DFT results

Task: estimate the WC result for the (112̄0) face of PbSnSSe (space group R3m) (8.4-Å-thick slab).
Answer: conduction band minimum below the vacuum level 3.49 eV

Task: estimate the r²SCAN+D4 result for a neutral Se vacancy defect (next to 4 Cd) in Cd₂Zn₂S₃Se (space group P3m1) (48 atoms per supercell, pure elements as reference).
Answer: formation energy 2.13 eV

Task: estimate the LDA result for SnZnTeSe (space group R3m).
Answer: mean atomic volume 26.6 A^3/atom

Q: What does PBEsol give for the (100) face of WMo (space group Cmmm) (9.4-Å-thick slab)?
A: The work function is 4.13 eV.

Task: estimate the PBE+D3 result for a neutral Sn vacancy defect in SnGeO₄ (space group Pnc2) (24-atom supercell).
Answer: total spin magnetic moment of the cell 4 Bohr magnetons and maximum site-projected spin moment 0.597 Bohr magnetons

Q: What does PET-OMat-S (machine-learned potential) give for the (001) face of theta-CuGa₂ (11.5-Å-thick slab)?
A: The surface formation energy is 0.77 J/m2.

Q: What does PBE+D3(BJ) give for S on the P site in Al₂NP (space group R3̄m) (on 1 of 7 sublattice sites)?
A: The DOS within ~0.4 eV of EF is 0.186 states/eV per atom.

Task: estimate the HSEsol result for the (010) face of NaLiH₄N₂ (space group Fdd2) (6.3-Å-thick slab).
Answer: conduction band minimum below the vacuum level 1.38 eV

Task: estimate the PBE result for the (112̄0) face of In₂NAs (space group P3m1) (3.9-Å-thick slab).
Answer: average nearest-neighbor distance 2.207 Å, film thickness (nucleus to nucleus) 3.225 Å and minimum nearest-neighbour distance 2.069 Å

Task: estimate the PBE+D3(BJ) result for a two-dimensional (2D) nanosheet of tellurobismuthite (bismuth telluride) (1-layer).
Answer: conduction band minimum below the vacuum level 4.32 eV
When Bi2Te3 (R-3m) is measured, the electron affinity is 5.2 eV.

Q: What does PBE give for Ba₂InBi (space group Amm2)?
A: The polycrystalline transverse sound velocity is 1.507 km s⁻¹ and the Debye temperature from elastic constants is 143.5 K.

Q: What does PBE give for a neutral Ta antisite on the In site in wolframite indium tantalate (space group P2/c) (24-atom supercell) (remark: doubtful)?
A: The total spin magnetic moment of the cell is 0.424 Bohr magnetons and the maximum site-projected spin moment is 0.201 Bohr magnetons.